## AsSeCl (#156), (0001)-plane biaxial strain: -1.5%
r2SCAN+D4 results
energy relative to the unstrained cell: 3.964 meV/atom
mean in-plane stress, positive in tension: -1.717 GPa

## In$_2$PdAgAu$_2$ (#115)
PBEsol results
volume: 20.7 Å³ per atom

## BaPO3 (R3m)
PBEsol results
remark: without LO-TO splitting
top optical phonon: 1229 cm⁻¹

## In3AlP2Sb2 (Pmm2)
PBEsol results
remark: without LO-TO splitting
top optical phonon: 349 cm⁻¹